{"formula": "tetragonal SrCdF4 (strontium cadmium fluoride)", "sg": "P4/mmm, tetragonal", "xc": "PBEsol", "calculated smallest direct gap [eV]": 3.940}